| Formula | Space group | System | Functional | Remark | E_surf [J m-2] |
|---|---|---|---|---|---|
| rhombohedral Mo2O3 | R-3c, no. 167 | (10-11)-oriented surface, 9.7 Å film | HSE | doubtful: it includes the strain energy of another functional's geometry | 2.3 |
| YFe2Ge2 | I4/mmm | (100) surface, 3.9 Å film | CHGNet 0.3.0 (machine-learned potential) | - | 1.0 |
| MgCd3Se3Te | P3m1 | (11-20) surface, 4.4 Å film | GGA-PBEsol | - | 0.3 |
| TaNi | P4/nmm | (001) surface, 17.3 Å film | GGA-PBEsol | - | 3.5 |
| tetragonal Ga6Sn | P4/nbm, no. 125 | (101)-oriented surface, 9.4 Å film | SCAN+rVV10 | doubtful: it includes the strain energy of another functional's geometry | 0.6 |
| orthorhombic Ag2GeSTe2 | Cmc21, no. 36 | (100)-oriented surface, 19.5 Å film | DFT-LDA | doubtful: it includes the strain energy of another functional's geometry | 0.2 |
| orthorhombic CoNi | Pnma, no. 62 | (100)-oriented surface, 8.5 Å film | HSE | doubtful: it includes the strain energy of another functional's geometry | 1.6 |
| B19 TiAu | Pmma | (100) surface, 18.4 Å film | AM05 | doubtful: it includes the strain energy of another functional's geometry | 1.9 |
| orthorhombic Cs3AgF4 | Immm, no. 71 | (100)-oriented surface, 10.1 Å film | SevenNet-0 (machine-learned potential) | - | 0.3 |
| MgYHgTl | F-43m | (110) surface, 12.7 Å film | GGA-PBEsol | - | 0.8 |
| Ag2CuInS4 | I-4 | (100) surface, 14.0 Å film | GGA-PBEsol | - | 0.4 |
| Ti6CoCu | I4/mmm | (100) surface, 6.3 Å film | GGA-PBEsol | - | 2.0 |
| tetragonal AlBN2 | P-4m2, no. 115 | (100)-oriented surface, 7.0 Å film | r²SCAN | - | 2.1 |
| orthorhombic ordered Pt3Ge1.5Si0.5 | Amm2, no. 38 | (010)-oriented surface, 5.2 Å film | r²SCAN+SOC | doubtful: it includes the strain energy of another functional's geometry | 1.3 |
| Co2Cu3Al2 | R3m | (11-20) surface, 3.9 Å film | GGA-PBEsol | - | 1.8 |
| tetragonal V5Al3 | I4/mmm, no. 139 | (100)-oriented surface, 7.3 Å film | HSE | doubtful: it includes the strain energy of another functional's geometry | 2.2 |